| Crystal | Space group | Functional | Magnetic moment [μB/atom] |
|---|---|---|---|
| LuIr2GeSi | P4/nmm | DFT (PBE) | 0.00 |